We ran r2SCAN+U on CoTiF₆ (space group R-3) (at 600 K) and found that its lattice thermal conductivity within one 100 nm grain (a) is 2.0 W/(m K), its lattice thermal conductivity within one 100 nm grain (b) is 2.0 W/(m K) and its lattice thermal conductivity within one 100 nm grain (c) is 2.5 W/(m K).
We ran r2SCAN on LaSnSbO₆ (space group P312) (at 300 K) and found that its frequency below which heat is carried in 100 nm grains (50%) is 80 cm-1 and its frequency below which heat is carried in 100 nm grains (90%) is 271 cm-1.